DFT results

| Compound | Space group | System | Functional | Calculated minimum direct band gap [eV] |
|---|---|---|---|---|
| Li4AlGa3O8 | P1 | -1.2% biaxial strain in the (001) plane | SCAN | 4.288 |